DFT results

Calculations on a C atom (in C4H10GaO3; bonded to 3 H and C; one of 2 alike) of the adsorbed product of the step O-GaEt2* + O3 → O-GaEt(OOOEt)* (earlier: GaEt3 binds at O-H and loses Et as C2H6) on silanol-terminated SiO₂ (α-cristobalite, (101) face) with 4.9 single ≡Si–OH sites per nm² (coverage 0.61 per nm²) with PBEsol ΔSCF on r2SCAN+rVV10 geometries (remark: its lab check passed, but had no case like this; the product may have lower forms) yield a core-level C 1s binding energy (from the vacuum level of the adsorbate-free surface, calibrated to one measured line) of 290.02 eV. Calculations on a C atom (in C16H41HfN4; bonded to 3 H and C; one of 8 alike) of reacted Hf(NEt2)4 (turned into C16H41HfN4 (with H from the slab, on O)) on (1̄11)-oriented monoclinic HfO₂ after surface hydroxylation (2.3 × 10¹⁴ terminal and 2.3 × 10¹⁴ bridging OH groups/cm²) (coverage 0.57 per nm²) with r2SCAN ΔSCF on r2SCAN+rVV10 geometries (remark: its lab check passed, but had no case like this; other products may be lower) yield a core-level C 1s binding energy (from the vacuum level of the adsorbate-free surface, calibrated to one measured line) of 289.36 eV.